{"compound": "monoclinic Ge4C", "space_group": "C2/m", "method": "DFT-PBEsol", "remark": "without LO-TO splitting", "top optical phonon [cm-1]": 646}